{"formula": "rock-salt FeO", "case": "under biaxial strain of +0.5% in the (001) plane", "xc": "PW91", "total magnetic moment per atom [μB/atom]": 2.0}